Computed values

compound & symmetry & case & method & remark & log10 of the oxygen solubility (atoms per host atom) at 100 °C & log10 of the oxygen solubility (atoms per host atom) at 400 °C & log10 of the oxygen solubility (atoms per host atom) at 800 °C \\
\hline
Ag (metallic silver) & Fm-3m & one oxygen atom captured by a single vacancy, vacancies in thermal equilibrium, H2O and H2 partial pressures of 1 bar each, neglecting compound formation & RPBE on rescaled r2SCAN geometries & not checked against measurements & -40.5 & -22.6 & -14.2 \\
Ir (iridium) & Fm-3m & O interstitial, at 1 bar O2, assuming no compound formation & DFT-r2SCAN & this method missed its lab check on heats of solution & -35.5 & -21.8 & -15.4 \\
IrSi (iridium monosilicide) & Pnma & O interstitial, at 1 bar O2, assuming no compound formation & DFT-r2SCAN & not checked against measurements & -6.4 & -5.6 & -5.2 \\
Au (gold) & Fm-3m & O interstitial, at 1 bar O2, assuming no compound formation & PBEsol on rescaled r2SCAN geometries & the same calculation in r2SCAN missed its lab check on heats of solution & -22.4 & -14.3 & -10.5 \\
TiAl (titanium monoaluminide) & P4/mmm & O interstitial, p(H2O) = p(H2) = 1 bar, assuming no compound formation & PBEsol on rescaled r2SCAN geometries & not checked against measurements; run without spin, though r2SCAN would give the crystal moments; beyond the dilute limit, so only a formal value & 15.0 & 7.4 & 4.0 \\
Rh (elemental rhodium) & Fm-3m & O interstitial, p(H2O) = p(H2) = 1 bar, assuming no compound formation & DFT-r2SCAN & this method missed its lab check on heats of solution & -47.5 & -27.3 & -17.8 \\
Co (cobalt metal) & Fm-3m & O interstitial, ferromagnetic, H2O and H2 partial pressures of 1 bar each, assuming no compound formation & PBEsol on rescaled RPBE geometries & the same calculation in RPBE missed its lab check on heats of solution & -29.5 & -17.2 & -11.4 \\
W (wolfram) & Im-3m & one oxygen atom captured by a single vacancy, vacancies in thermal equilibrium, H2O and H2 partial pressures of 1 bar each, neglecting compound formation & PBEsol on rescaled r2SCAN geometries & not checked against measurements & -46.5 & -26.3 & -16.8 \\